First-principles data

| Formula | Symmetry | Case | Functional | Remark | Result |
|---|---|---|---|---|---|
| In$_{5}$RbS$_{8}$ | C2/m, no. 12 | Rb vacancy | r²SCAN with HSE06 band edges | further charges may be stable | number of singly occupied orbitals in the 0 charge state 1; number of singly occupied orbitals in the -1 charge state 0.00 |
| zinc blende SeZn | - | interstitial Ga diffusion, q=+3 | RPA+ on r²SCAN's orbitals | this method missed its lab check | migration energy barrier for 3D percolation 2.00 eV |